Calculated properties

At the DD-PBE0 on HSE06 geometries level, the Si-vacancy pair (Si_Hf–V_O) in HfO2 (space group Pca21, no. 29) (charge +1, spin 1/2, on the O site with 4 Hf at a mean 2.18 Å, about C1 symmetry, nucleus: Hf with 7 O at 2.06 to 2.24 Å, 3.77 Å from the atom with the most spin) (remark: hardly checked against measurements for such a metal; the electron may be partly the host's own; the orbital term is left out, and may be large; the isotropic part lacks core polarization) shows an A_iso(¹⁷⁷Hf) of 13.0 MHz and a ¹⁷⁷Hf anisotropic hyperfine parameter b (A∥ = a + 2b) of 0.54 MHz. At the DFT-HSE06 level, near-interface H interstitial in the nitrided SiO2/4H-SiC(11-20) stack (amorphous SiO2 layer, 2.1 Å away from interface 1, bonded to 1 nitrogen when the charge is +1 and to 1 silicon when it is -1) (remark: one site in one model; a metastable level; its rebonding leaves an atom further out short of a bond; this method missed its lab check) shows a (0/-1) charge transition level above the VBM of 4H-SiC of 1.71 eV, an EC − ε(0/-1) of 4H-SiC of 1.43 eV, a (0/-1) charge transition level above the a-SiO2 VBM of 4.25 eV and an E_CBM(a-SiO2) − ε(0/-1) of 3.22 eV. According to r2SCAN+rVV10 on rev-vdW-DF2 geometries, an ordered monolayer of the amine C8H19N (R-NH2 → RNH2*, R = octyl) on Au(111) (clean surface) (molecules packed at 5.49 per nm², 2 to a cell) (remark: not checked against measurements; without the herringbone reconstruction; not every molecule is bonded to the surface) has a reaction energy per molecule relative to the uncoated surface and gas-phase molecules (negative = favorable) of -1.29 eV. At the rev-vdW-DF2//r2SCAN+rVV10 level, CF2 on AlN(0001) with 75% of top Al sites capped by OH and 25% by H2O (coverage 1.00 per nm², reacted: CHF2 (with H from the surface, on O)) (remark: not checked against measurements; the slab has an unscreened polarization field; the surface is metastable, as it has a lower form; other products may be lower) shows a reaction energy for chemisorption from the gas, with reaction at the surface (negative = exothermic) of -2.94 eV. At the r2SCAN+rVV10 level, the band of the bend of OH bonded to Ga and In (the higher in wavenumber of 2 such; one mode per cell) at the reacting site before the step O-ZrCl3* + H2O → O-ZrCl2(OH)* + HCl (earlier: ZrCl4 binds at O-H and loses Cl as HCl) on amorphous InGaZnO4 with 6.9 OH per nm² (1.2 nm² cell) (remark: such values missed their lab check in r2SCAN+rVV10; one small patch, and a learned potential made the glass; other bonds also changed, which the equation doesn't show) shows a harmonic vibrational frequency of 1084 cm^-1 and a harmonic vibrational frequency upon H-to-D isotopic substitution of 797 cm^-1. At the RPBE//r2SCAN+rVV10 level, the reaction Sn(NMe3)* + NMe3(g) → Sn(NMe3)2* at a top Sn atom (originally bonded to 6 F) on SnF4(001) slab (1.65 nm² supercell) (remark: not checked against measurements; a state may be metastable) shows a ΔE_uptake of the ligand of 0.01 eV. According to r2SCAN+rVV10//rev-vdW-DF2, CH3CHI adsorbed on Rh(111) with a precoverage of 3.0 CH2CHCH2 nm⁻² (supercell area of 1.01 nm²) (remark: the same calculation in rev-vdW-DF2 missed its lab check on clean surfaces; the layer rearranges into a higher form than its reference, and a lower one may exist; an adsorbed state may be short-lived; the slab's lower magnetic state isn't used) has a formation energy (gas-phase references: CH4, HI, H2) of 0.91 eV. According to r2SCAN+rVV10, the non-polar Pbcn phase of Hf0.5Zr0.5O2 with 12.5% of the cations replaced by Ti (epitaxially strained to the (001) plane of the polar phase at -2% biaxial strain, in its own lowest-energy orientation, single Hf14Zr14Ti4O64 SQS) (remark: not checked against measurements) has a shortest pseudocubic lattice parameter of 4.896 Å, a middle pseudocubic lattice parameter of 5.131 Å and a max(apc, bpc, cpc) of 5.656 Å. At the LAK on r2SCAN geometries level, a Ga atom (with a share of the trapped electrons; neighbours O at 1.97, 2.00, 2.08 and 2.10 Å; nearest metal Ga at 2.52 Å; 1.55 Å from the defect) at an O vacancy with one H 2.2 Å away (charge -1; as H on metal; the missing O was bonded to 3 Ga; the metals nearest to the vacant site are Ga at 1.5 Å, Ga at 1.6 Å, Ga at 2.2 Å, In at 3.2 Å and Ga at 3.4 Å) in amorphous In-Ga mixed oxide with a molar In-to-Ga ratio of 1:5 (remark: such values missed their lab check; a learned potential made the glass; metals trap two of the electrons, and in HSE06 such forms are almost never as stable as charge +1) shows a ⁷¹Ga quadrupole coupling C_Q (eQV_zz/h) of -13.7 MHz and an asymmetry ηQ of the quadrupole coupling tensor of 0.52. According to G0W0@ωB97X-D3(BJ)//ωB97X-D3(BJ), gaseous TaMeCl (name: chloro(methyl)tantalum) (remark: not checked against measurements; a ground state's spin is unsure) has an EB of occupied level 1 (numbered from the HOMO, degenerate levels grouped) of 7.3 eV, an EB of occupied level 2 (numbered from the HOMO, degenerate levels grouped) of 8.4 eV, an EB of occupied level 3 (numbered from the HOMO, degenerate levels grouped) of 10.4 eV, an EB of occupied level 4 (numbered from the HOMO, degenerate levels grouped) of 12.0 eV, an EB of occupied level 5 (numbered from the HOMO, degenerate levels grouped) of 13.1 eV and an EB of occupied level 6 (numbered from the HOMO, degenerate levels grouped) of 14.2 eV. According to HSE06 on r2SCAN geometries, Mn_i at the core of the undissociated screw dislocation in Si (space group Fd-3m, no. 227) (Burgers vector 1/2⟨110⟩, line along ⟨110⟩, core structure: glide set, reconstructed with a double period, one defect per 15.4 Å of line) (remark: the same calculation in r2SCAN missed its lab check; the clean core has a lower form, which was corrected for) has an Eb to the dislocation (q = +1, Eb > 0 attractive) of 1.02 eV and an Eb to the dislocation (q = 0, Eb > 0 attractive) of 1.14 eV. At the r2SCAN+rVV10 level, the reaction Al-N + H2 → Al-H + H-N of one molecule with one Al-N bond in Al3O3N glass (reaction at Al having 1 Al–O and 3 Al–N bonds, cleaving a representative 1.89 Å bond to N that is 4-fold coordinated by Al at 82°, 88° and 114° to the cleaved bond) (remark: a learned potential made the glass; other bonds change too; the attacked bond doesn't fully break) shows a ZPE correction to the reaction energy (from the gas-phase molecule and pristine glass) of 0.26 eV. According to r2SCAN molecular dynamics, one impact of a neutral 25 eV O atom on uncovered Ru(0001) substrate (incident perpendicular to a 0 K slab, targeted 0.1 Å from the uppermost Ru atom, undeflected path passing 0.10 Å from a top Ru atom and 1.48 Å from one 2.0 Å below the top, depths positive below and negative above the uppermost host atom) (remark: the pseudopotentials make the closest collision's repulsion too high; one trajectory, not a mean) has a potential energy change at 0.5 fs of 0.22 eV, a potential energy change at 4.1 fs of -1.78 eV, a potential energy change at 7.6 fs of -4.26 eV, a potential energy change at 11.9 fs of 19.58 eV, a potential energy change at 12.5 fs of 21.88 eV and a potential energy change at 17.8 fs of -3.61 eV. At the PBEsol on rescaled r2SCAN geometries level, one argon atom captured by a single vacancy in Pt (space group Fm-3m, no. 225) (Ar in 12-fold Pt coordination) (remark: not checked against measurements; run without spin, though r2SCAN would give the crystal moments; the small cell strains the interstitial, raising its energy) shows a binding energy of interstitial argon to the vacancy excluding ZPE (positive for attraction) of 6.24 eV and a trapping energy of interstitial argon at the vacancy (positive if trapping is favourable, including r2SCAN zero-point energy) of 6.23 eV. According to DFT-HSE06, Ga on Sb's site in zinc-blende GaSb (space group F-43m) (in its lowest form at each charge) (remark: the spin is unsure; a charge isn't stable at this strain; not checked against measurements) has a strain-induced change in formation energy of the defect in charge state 0, most favourable orientation, (001) biaxial strain of +2% of -38 meV. According to DFT-HSE06, a vacant O site near the interface of the HfO2/SiO2 stack on the (001) face of Si (interface 3 (2nd SiO2/HfO2) + 4.6 Å into a-HfO2, site with 3 bonded Hf) (remark: one site in one model) has a net spin polarization N↑ − N↓ in charge state +2 of 0.00 μ_B and a shortest distance between Hf atoms on opposite sides of the vacancy, charge state +2 of 4.03 Å. At the r2SCAN+rVV10//rev-vdW-DF2 level, SiHCl2 adsorbed on Si-terminated PtSi(011) (axes b < a < c) precovered with 3.8 CH3 per nm² (supercell area of 1.58 nm²) (remark: the same calculation in rev-vdW-DF2 missed its lab check on clean surfaces) shows a formation energy (gas-phase references: HCl, SiH4, H2) of -2.87 eV and a ΔE_ads relative to the clean surface (positive = weaker adsorption) of -0.02 eV. According to ωB97M-V/SMD//B3LYP-D4, aqueous H2O2 with HF oxidizing the Ge-Ge bond of the germanium model cluster GeH2(GeH3)-GeH3 (concerted oxidation pathway, 3 extra explicit waters, 1 mol L⁻¹ pre-associated etchant) (remark: this method missed its lab check; B3LYP-D4 and ωB97M-V disagree, so the saddle may be misplaced; probably too high, as this functional overestimates saddles with a long O-O bond; ωB97M-V's barriers for Ge and SiGe are far above those from measured etch rates) has a contribution of implicit solvation to the free energy of activation at 25 °C of -2.5 kJ mol⁻¹, a zero-point correction to the Gibbs free energy barrier at 25 °C of -8.2 kJ mol⁻¹, a finite-temperature enthalpy correction to the Gibbs free energy barrier (without ZPVE) at 25 °C of 3.6 kJ mol⁻¹ and a −TΔS‡ at 25 °C of 45.0 kJ mol⁻¹. According to G0W0@ωB97X-D3(BJ)//ωB97X-D3(BJ), gaseous CF3CH2CH3 (name: 1,1,1-trifluoropropane) (remark: not checked against measurements) has an EB of occupied level 12 (numbered from the HOMO, degenerate levels grouped) of 20.1 eV, an EB of occupied level 13 (numbered from the HOMO, degenerate levels grouped) of 21.7 eV, an EB of occupied level 14 (numbered from the HOMO, degenerate levels grouped) of 23.5 eV, an EB of occupied level 15 (numbered from the HOMO, degenerate levels grouped) of 26.2 eV, an EB of occupied level 16 (numbered from the HOMO, degenerate levels grouped) of 38.1 eV and an EB of occupied level 17 (numbered from the HOMO, degenerate levels grouped) of 40.7 eV. According to r2SCAN on r2SCAN+rVV10 geometries, a surface In atom (bonded to 3 P, and to N of the adsorbate; 2.4 Å below the adsorbate-free surface's top heavy atom) beside reacted NF3 (split into N (on In and P), 2 × F (on P) and F (on In)) on clean InP(110) (adsorbate coverage of 0.68 per nm²) (remark: other products may be lower) has a Bader charge on In in the ground state of 1.08 e and a final-state Bader charge of In, including the core-hole charge of 1.26 e. At the RPBE//rev-vdW-DF2 level, AlH3(N(CH3)3) adsorbed on Al/Ni-terminated NiAl(110) precovered with 3.7 (Cp) per nm² (supercell area of 1.64 nm²) (remark: the same calculation in rev-vdW-DF2 missed its lab check on clean surfaces; the layer rearranges into a higher form than its reference, and a lower one may exist) shows an adsorption energy, with more negative values meaning stronger binding of 0.13 eV. At the DFT-r2SCAN level, an In atom (bonded to 6 O; 3.27 Å from the defect) at an O vacancy (charge +2; the missing O was bonded to 4 In; nearest metals In at 2.0 Å, In at 2.5 Å, In at 2.9 Å, In at 3.0 Å and Zn at 3.2 Å) in amorphous In-Zn mixed oxide with a molar In-to-Zn ratio of 5:1 (remark: such values missed their lab check, which had only other elements; a learned potential made the glass; includes a lasting rearrangement of the glass) shows a nuclear quadrupole interaction constant C_Q(¹¹⁵In) of 177 MHz and an asymmetry ηQ of the quadrupole coupling tensor of 0.55. At the r2SCAN+rVV10 level, an unsupported 6-cation-layer Hf0.5Zr0.5O2 (-111) slab cleaved from the monoclinic P21/c phase (Hf and Zr in alternate planes, bare, doped with 1 Y for Hf and 1 interstitial H per 44 Å² cell, dopants in the outermost cation layer) (remark: this method missed its lab check) shows a segregation energy ΔE_seg (zero for Y at the film centre, negative = more stable) of -1.737 eV per Y. According to DFT-r2SCAN, a Si interstitial in Hf2Si (space group I4/mcm, no. 140) (remark: not checked against measurements; a lower path may exist) has a pressure derivative of the migration enthalpy, ∂Hm/∂p, for jumps within the basal plane of 0.6 Å^3 and a Vineyard prefactor of the jump rate, basal-plane hop of 9.4 THz. According to RPBE//rev-vdW-DF2, the surface reaction CHCCHCHCHC_ads → CHCCH_ads + CHCHC_ads at the N/Ti-terminated (100) surface of TiN (remark: not checked against measurements) has a reaction energy with each species adsorbed separately of 0.98 eV. At the r2SCAN ΔSCF on r2SCAN+rVV10 geometries level, a C atom (bonded to 3 H and N; one of 4 alike) of intact adsorbed SiH2(NMe2)2 on adsorbate-free Cu (111) facet (adsorbate coverage of 1.14 per nm²) (remark: not checked against measurements) shows an initial-state part of the C 1s shift (relative to C bonded to 3 H and N in gaseous SiH2(NMe2)2, after adding the adsorbate-free surface's work function) of 1.32 eV. At the rev-vdW-DF2 level, an ordered monolayer of the silanetriol C8H20O3Si (O-H* + R-Si(OH)3 → O-Si(OH)2R* + H2O, R = octyl) on hydroxylated monoclinic ZrO2 (-111) with a bridging OH coverage of 4.5 per nm² (molecules packed at 4.51 per nm², 2 to a cell) (remark: this kind of calculation missed its lab check; the silanes aren't cross-linked; includes a rearrangement of the surface) shows a monolayer height, measured from the uncoated surface's highest atom to the molecules' highest atom with H omitted of 11.1 Å. According to ωB97X-D3(BJ), the reactant-complex minimum on the gas-phase potential energy surface for the oxidative addition RhH(CO)3 + CH3CH2I → RhH(C2H5)I(CO)3 (singlet state) has a S − S(separated reactants) at 298 K and 1 bar of -158.4 J/(mol K) and a Hirshfeld group charge Q of the atoms originating from the first reactant of -0.16 e. At the r2SCAN+rVV10 level, the band of the Al-O stretch of OH bonded to two Al (3 modes per cell) at the reacting site after the step O-H* + HfCl4 → O-HfCl3* + HCl on hydroxylated α-Al2O3(0001) surface with 15.3 bridging OH groups per nm² (1.4 nm² surface cell) (remark: such values missed their lab check in r2SCAN+rVV10; the product may have lower forms; less sure, as it couples to atoms that were held) shows an intensity-weighted band centre (harmonic) of 699 cm^-1. At the r2SCAN with semicore states level, an O atom (bonded to 3 In at 2.09 to 2.21 Å) in In2O3 in the amorphous phase (quenched, defect-free, sample ID 5) (remark: such values missed their lab check; a learned potential made the glass) shows a ¹⁷O NMR quadrupolar coupling parameter C_Q of 3.50 MHz. According to DFT-r2SCAN, O interstitial in amorphous Ga-Zn-O (Ga:Zn = 2:1) (per-site values, averaged) (remark: a learned potential made the glass; not checked against measurements, and a related check on crystals missed) has a charge-state transition level (2-/0) referenced to the VBM of 0.45 eV. At the DFT-PBEsol level, the band of the symmetric Ge-O stretch of OH bonded to Ge (one mode per cell) at the reacting site before the step Ge-O-H* + HfCl4 → Ge-O-HfCl3* + HCl (earlier: GeCl4 binds at O-H and loses Cl as HCl, then H2O replaces the grafted group's Cl with OH, releasing HCl (three times)) on hydroxylated α-cristobalite SiO2(101) (single silanols, 4.9 OH/nm²) (1.6 nm² surface cell) shows a mean bond length ⟨r⟩ of the stretching bonds of 1.773 Å.